initially bare amorphous InGaZnO4, after replacing 3.4 O per nm² by 2 F each, removal of one surface atom as GaF3(g), 1.16 nm² cell
functional: rev-vdW-DF2//r2SCAN+rVV10
remark: not checked against measurements; a rebuilt layer, which a real surface needn't reach; an upper bound; one patch of a glass that a learned potential made
removal energy at the easiest site found, with any ligands taken from the surface: 4.36 eV

gas-phase electron–CHCl$_2$Br collision process yielding the CCl$_2$Br⁺ fragment ion, a neutral H atom and 2 free electrons
functional: ωB97M-V//ωB97X-D3(BJ)
thermochemical onset at 0 K: 11.86 eV

CH$_2$N* ⟶ CH$_2$* + N* at the Al-terminated (110) facet of γ-phase TiAl
functional: optB88-vdW//rev-vdW-DF2
remark: not checked against measurements
energy change of the surface reaction, each species adsorbed on its own: -1.06 eV

single-silanol-terminated (101) surface of α-cristobalite SiO$_2$ with a hydroxyl density of 4.9 nm⁻², etch step (*O)3Ti(OH) + HF(g) → (*O)3TiF + H2O(g) (HF replacing OH; Ti in place of the reacting Si atom), 1.63 nm² cell
functional: r2SCAN+rVV10
outward surface dipole change per cell from before to after the step, with any gas-phase product removed: 0.03 e Å

the aqueous cleavage of the W-O bond of WO2(OH)-OWO2OH (a cluster model of WO3) by water, 3 further explicit waters, in pure water, hydrolysis
functional: ωB97M-V/C-PCM//B3LYP-D4
remark: this method missed its lab check; includes the metal's uptake of water; the metal may hold too few waters; forms with a further bridge, which can be much lower, were left out
Gibbs free energy of association of the separated reactants into the reactant complex at 25 °C: -58.9 kJ/mol
free energy change from the separate reactants to the W-O bond-breaking transition state at 25 °C: -3.5 kJ/mol
Gibbs free energy of the product complex relative to the separated reactants at 25 °C: -8.0 kJ/mol

intergranular diffusion of Ag along the Σ9 (221)[1$\bar{1}$0] symmetric tilt boundary in fcc Cu
functional: r2SCAN
remark: this method missed its lab check
segregation energy relative to the most stable site in bulk Cu (negative = favourable): -0.24 eV

atomic hydrogen adsorbed on molybdenum (110) with hydrogen preadsorbed at 5.3 atoms/nm², 1.12 nm² cell
functional: rev-vdW-DF2
remark: this method missed its lab check on clean surfaces
formation energy w.r.t. H$_2$ gas: -0.87 eV
adsorption energy penalty vs. the clean surface (positive = weaker binding): -0.17 eV

otherwise H-covered Si(111), reaction PH3(g) → PH2* + H* (dissociative adsorption) at two neighbouring top atoms (bare Si and bare Si), 1.15 nm² cell
functional: r2SCAN+rVV10
remark: this method missed its lab check on barriers
barrier height referenced to the adsorbed state: 0.09 eV
ΔE‡ measured from the infinitely separated reactants: -0.94 eV
reverse barrier height E$_b$,rev: 1.68 eV

an isolated pair of neutral O and Mn atoms, lowest electronic state found, head-on collision, by centre-of-mass energy
functional: scalar-relativistic PBE0
remark: not checked against measurements
r$_{min}$ at 1000 eV: 0.3721 Å
r$_{min}$ at 3000 eV: 0.2309 Å

free-standing (100) slab of tetragonal (P42/nmc) ZrO$_2$ with 8 cation layers, indexed on a 3.6 × 3.6 × 5.2 Å cell, with 1 × (3 O replaced by 2 N) on each face per 37 Å² cell
functional: one-shot HSE06 on r2SCAN+rVV10 orbitals and geometries
remark: not checked against measurements; it may have no barrier to the lower form; rough, as the bare film leaves this phase; only metastable
energy of the substituted film plus released H$_2$O minus that of the bare film plus consumed NH$_3$, per 3 O replaced by 2 N: 4.564 eV

SiH$_2$Cl$_2$ on Si-terminated TiSi(210) (b < c < a setting)
functional: detailed balance with unit sticking on optB88-vdW//rev-vdW-DF2
remark: the same calculation in rev-vdW-DF2 missed its lab check on binding energies
log10 k$_{des}$(200 °C) in s⁻¹: 2.0
log10 k$_{des}$(300 °C) in s⁻¹: 4.6
log10 k$_{des}$(400 °C) in s⁻¹: 6.4

AlN(0001), with NH2 on three in four of the top Al atoms and NH3 on the rest, reacted HBr (split into Br (with no bond to the surface) and H (on N)), coverage 1.00 per nm²
functional: r2SCAN on r2SCAN+rVV10 geometries
remark: the slab has an unscreened polarization field; other products may be lower
ΔE$_{vac}$ relative to the adsorbate-free surface: 1.88 eV

am-HfO$_2$ with a surface OH concentration of 6.7 per nm², O atom (bonded to C and Si; O-C 1.42 Å, O-Si 1.64 Å) of intact adsorbed Si(OEt)4, coverage 0.84 per nm²
functional: HSE06 ΔSCF on r2SCAN+rVV10 geometries
remark: not checked against measurements; one small patch, and a learned potential made the glass; a bond of the surface opens
O 1s core-electron binding energy shift (ΔCEBE) relative to O bonded to C and Si in the free TEOS molecule: -0.73 eV

a-In–Ga–Zn–O with cation ratio In:Ga:Zn = 2:1:1, O atom (bonded to 1 Ga and 2 Zn at 1.82 to 1.89 Å), defect-free, quenched sample 2
functional: HSE06 on r2SCAN geometries
remark: such values missed their lab check; a learned potential made the glass
C_Q(¹⁷O): 5.47 MHz

F-doped SnO$_2$ (P42/mnm, 1.56% of O sites substituted, 8.6×10²⁰ cm⁻³), periodic array of neutral dopants, at the undoped r2SCAN lattice, no spin-orbit coupling
functional: LAK on r2SCAN geometries
remark: the same calculation in HSE06 missed its lab check
ε$_F$ − ε$_v$: 3.198 eV
blue shift of the absorption edge: 1.171 eV
m*$_{opt}$ (electrons): 0.383 m0
bare plasma frequency ω$_p$: 1.76 eV

the aqueous cleavage of the Si-Br bond of Si(SiH3)3-Br (a cluster model of silicon after a halogen's etch) by HF, no further explicit waters, etchant at 1 mol/L, direct path with no adduct
functional: ωB97M-V/C-PCM//B3LYP-D4
remark: this method missed its lab check
Gibbs free energy of association of the separated reactants into the reactant complex at 25 °C: 20.7 kJ/mol
relative free energy of the TS (Si-F formation, Si-Br cleavage and H transfer, separated reactants = 0, 25 °C): 147.1 kJ/mol
Gibbs free energy of the product complex relative to the separated reactants at 25 °C: 15.4 kJ/mol

polar orthorhombic (Pca21) Hf0.5Zr0.5O2 with La on 3.12% of the cation sites, Al on 3.12% of the cation sites and compensating vacancies on 1.56% of the O sites, stress-free, one quasi-random Hf15Zr15LaAlO63 cell
functional: r2SCAN
remark: not checked against measurements
mean optical dielectric constant: 4.83

the gas-phase reaction MgCp(NMe2) → MgCp + NMe2
functional: a collision-limit estimate on ωB97M(2)//PBE0-D3(BJ)
remark: not checked against measurements
log10 of the upper-bound first-order rate constant (s⁻¹) in the high-pressure limit at 200 °C: -11.3
log10 of the upper-bound first-order rate constant (s⁻¹) in the high-pressure limit at 300 °C: -6.0
log10 of the upper-bound first-order rate constant (s⁻¹) in the high-pressure limit at 400 °C: -2.2

C$_2$H$_2$* → 2 CH* on O-precovered Ru(0001) (3.9 O/nm²), 1.02 nm² cell
functional: rev-vdW-DF2
remark: this method missed its lab check on clean surfaces' barriers; any barrier to entering the layer is left out
apparent activation barrier, referenced to the gas-phase reactant: -1.81 eV

the aqueous equilibrium [Fe(H2O)6]³⁺ + C6H4O2²⁻ ⇌ [Fe(C6H4O2)(H2O)4]⁺ + 2 H2O, ligand, in any protonation state: catecholate
functional: PBE0-D3(BJ)/SMD//B3LYP-D4 with 12 explicit outer waters
remark: the same calculation in ωB97M-V/SMD missed its lab check; the method's mean absolute error on like measurements is 2.2 log units; a ligand is largely a radical, so the oxidation state is only formal
log10 of the association constant at 25 °C: 24.5

otherwise H-terminated Si(111), reaction Br* + H* → HBr(g) (recombinative desorption) at two neighbouring top atoms (Si-Br and Ge-H), 1.15 nm² cell
functional: r2SCAN+rVV10
remark: not checked against measurements; a state with two lone dangling bonds may have a lower, spin-polarized form
reaction energy with products at infinite separation: 3.01 eV
E$_{rxn}$, adsorbed final state, no desorption: 2.65 eV
E$_{des}$ (product): 0.36 eV

CH adsorbed on the Si-terminated Mo$_3$Si(110) surface
functional: r2SCAN+rVV10//rev-vdW-DF2
remark: the same calculation in rev-vdW-DF2 missed its lab check
ΔE$_{form}$ (ref. CH$_4$(g) and H$_2$(g)): 1.47 eV

α-Al2O3 (space group R-3c), Ga migration by the vacancy mechanism, path: the lowest for long-range travel, on Al's site, paired with a vacancy of Al, charge -3
functional: PBEsol
remark: not checked against measurements
migration energy ΔE$_m$: 2.28 eV

gas-phase reaction Si(CF3)(OMe)3 → Si(OMe)3 + CF3
functional: r2SCAN-D4//PBE0-D3(BJ)
ΔH$_{diss}$(298 K) of the bond: 357.8 kJ/mol